Calculated properties

Task: estimate the PBEsol ΔSCF on r2SCAN+rVV10 geometries result for a surface Ga atom (bonded to 4 O; 2.1 Å below the adsorbate-free surface's top heavy atom) beside reacted GaMe3 (split into C2H6Ga (on O) and CH3 (on Ga)) on amorphous InGaZnO4 with 6.9 OH per nm² (coverage 0.86 per nm²) (remark: its lab check passed, but had no case like this; one small patch, and a learned potential made the glass; the surface is metastable, as it has a lower form; its calibration, in a metal, may not carry over; other products may be lower).
Answer: BE(Ga 2p3/2) relative to E_vac of the surface prior to adsorption (single-line experimental calibration) 1122.11 eV